Compound, Space group, System, Theory, Remark, Result
scandium trialuminide (Al3Sc), No. 221, C–vacancy complex (C_i–Vac_Al), DFT-r2SCAN, not checked against measurements, "relative formation energy of C (most stable site = 0) under extreme Al-rich conditions, at which a native defect forms at no energy cost 1.55 eV; relative formation energy of C (most stable site = 0) under extreme Sc-rich conditions, at which a native defect forms at no energy cost 0.69 eV; relative formation energy of C (most stable site = 0) at chemical potentials midway between the two limits 1.12 eV"
amorphous In-Ga-Zn-O (In:Ga:Zn = 3:1:1), -, "In atom (bonded to 5 O and 1 H; to 5 O without the defect; 2.26 Å from the defect) at interstitial H (charge -1; as H on metal; nearest metals Zn at 1.6 Å, In at 2.3 Å, In at 2.6 Å, Zn at 3.7 Å and Ga at 3.7 Å)", LAK on r2SCAN geometries, "such values missed their lab check, which had only other elements; a learned potential made the glass; usually not the lowest form at this charge; includes a lasting rearrangement of the glass", quadrupole coupling constant C_Q of ¹¹⁵In -300 MHz